formula, symmetry, case, method, remark, result
V5Al2, C2/m, "(100) surface, 4.6 Å film", hybrid DFT (HSE06), -, density of states within about 0.2 eV of the Fermi level 0.678 states/eV per atom
Zn2IrPd5, #65, -, DFT-PBEsol, -, density of states within about 0.4 eV of the Fermi level 0.882 states/eV per atom
YAu2GaAl, #129, "V_Y×, 30-atom cell", hybrid DFT (HSE06), -, density of states within about 0.4 eV of the Fermi level 0.362 states/eV per atom
Mg2Y3(101) surface, #123, 10.9 Å film, DFT (r2SCAN), -, work function 3.2 eV
ordered Mg0.25Cd0.75S, #156, "Cu_Mg, 1 in 4", DFT-PBEsol, "doubtful: the moment doesn't fit the electron count, so bands are partly filled on this k-mesh", calculated widest gap near the Fermi level 1.212 eV; calculated gap between filled and empty levels 0.000 eV
Hf2InTe4, #10, "Ti_Hf (site 1 of 2), 1 in 8", DFT (r2SCAN), -, lattice constant a 6.926 Å; lattice constant b 4.010 Å; lattice constant c 8.556 Å; mean distance from the doped site to its 6 nearest neighbours 2.848 Å; change in volume per atom -0.550 %
ScCrAs2, #166, -, hybrid DFT (HSE06), -, net magnetic moment 0.7 μB/atom
ScPtPd2, #123, "V_Pd×, 32-atom cell", r2SCAN+SOC, -, density of states within about 0.4 eV of the Fermi level 0.605 states/eV per atom
BaAgF5, #2, -, DFT-PBEsol, -, lowest optical phonon at the zone centre (negative if imaginary) 54.19 cm⁻¹
Sc2AsSe, #123, "Ar_i×, 32-atom cell", BEEF-vdW, -, density of states within about 0.4 eV of the Fermi level 0.440 states/eV per atom
ordered Cd0.4Hg0.4Zn0.2S, #8, -, hybrid DFT (HSE06), -, calculated smallest direct gap 1.442 eV
ordered In0.5Al0.5P0.75As0.25, #156, "V_In× (site 2 of 2), 32-atom cell, from the pure elements", DFT-PBEsol, doubtful, formation energy 3.8 eV